Simulation summary

We ran ωB97X-D3(BJ) on gaseous InMe(dmp)⁻ (singlet, anion of: (3-dimethylaminopropyl)(methyl)indium) and found that its ZPVE is 5.453 eV.
We ran RPBE//rev-vdW-DF2 on the reaction SiH3SiH2SiH2* → SiH3SiH2* + SiH2* on Si-terminated C49-TiSi2(021) (axes a < c < b) (remark: not checked against measurements) and found that its ΔE of reaction with adsorbates at infinite separation is -0.27 eV.